According to PBEsol + Boltzmann transport, bcc Mo(110) under a thin melt-quenched SiO2 layer (layer of 40 atoms per nm², mean of 2 samples, 112 Å² surface cell) (remark: the same calculation in r2SCAN missed its lab check; a learned potential made the layer) has a non-specularity 1 − p of electron scattering (0 if specular) of 0.731, an excess resistivity × film thickness per surface, thick-film limit, mean over current directions of 7.50 μΩ cm nm, a thickness-normalized surface resistivity contribution, Δρ·t per surface, thick film, [001] current direction of 8.67 μΩ cm nm and a thickness-normalized surface resistivity contribution, Δρ·t per surface, thick film, [1-10] current direction of 6.31 μΩ cm nm. According to PBEsol + Boltzmann transport, bcc Mo(110) with one adsorbed H atom per cell (112 Å² surface cell) (remark: the same calculation in r2SCAN missed its lab check) has a non-specularity 1 − p of electron scattering (0 if specular) of 0.185, an excess resistivity × film thickness per surface, thick-film limit, mean over current directions of 1.90 μΩ cm nm, a thickness-normalized surface resistivity contribution, Δρ·t per surface, thick film, [001] current direction of 2.05 μΩ cm nm, a thickness-normalized surface resistivity contribution, Δρ·t per surface, thick film, [1-10] current direction of 1.75 μΩ cm nm, a per-defect diffuse scattering cross section of 8.6 Å² and a Δ(ρd) at 1 defect/nm², relative to the clean surface of 0.89 μΩ cm nm. At the LAK + Boltzmann transport level, hcp Ru(0001) roughened by 0.25 monolayer of its own atoms on random lattice sites (mean of 2 samples, 101 Å² surface cell) (remark: the same calculation in r2SCAN missed its lab check) shows a non-specularity 1 − p of electron scattering (0 if specular) of 0.698 and an excess resistivity × film thickness per surface, thick-film limit of 5.00 μΩ cm nm. At the r2SCAN + Boltzmann transport level, bcc W(110) roughened by a two-layer-high mound of about one monolayer of its own atoms (lateral cell area of 114 Å²) (remark: this method missed its lab check) shows a non-specularity 1 − p of electron scattering (0 if specular) of 0.672, an excess resistivity × film thickness per surface, thick-film limit, mean over current directions of 9.76 μΩ cm nm, a thickness-normalized surface resistivity contribution, Δρ·t per surface, thick film, [001] current direction of 12.38 μΩ cm nm and a thickness-normalized surface resistivity contribution, Δρ·t per surface, thick film, [1-10] current direction of 7.16 μΩ cm nm.